| Crystal | Space group | Case | Theory | Remark | Average electron effective mass [mₑ] |
|---|---|---|---|---|---|
| KCdBiBr6 | P312 | - | TM | - | 0.84 |
| orthorhombic-I ZrO2 | Pbca | +1.6% biaxial strain in the (001) plane | TASK | - | 1.45 |
| CaAl2S4 | I422 | +0.8% uniaxial strain along [100] | r2SCAN | doubtful | 0.56 |
| Sb2Ga2S5Se | C2 | - | PBEsol | - | 0.45 |
| F | R-3m | at 6 GPa | vdW-DF2 | - | 1.05 |
| LiTiRhGe | F-43m | - | PBEsol | - | 0.78 |
| K2AcBiS4 | P2/m | on the lattice of K2AcBiSe4 | HSE06 | - | 0.37 |
| Ge4Se3Te | Pm | +1.6% uniaxial strain along [010], other dimensions held | optPBE-vdW | - | 0.24 |
| Mg2SnZnO4 | P2/m | at 16 GPa | HSE06 | - | 0.37 |
| C4H20Cl6Ir2O6 | P-1 | +3% uniaxial strain along [100], other dimensions held | r²SCAN+rVV10+SOC | doubtful | 4.40 |
| ScBN2 | R3m | - | HSE06 | - | 1.42 |
| C14H18Br2N2Pd | P-1 | - | rVV10 | doubtful | 5.38 |
| Bi4SSeTe4 | Cm | - | HSE06+D3(BJ) | - | 0.16 |
| C26H12S8 | P-1 | at 1 GPa | rVV10 | doubtful | 2.18 |
| ScAuSnS3 | Cmcm | - | r2SCAN | - | 0.35 |
| Mg2LaTaO6 | R-3 | - | mBJ | doubtful | 3.81 |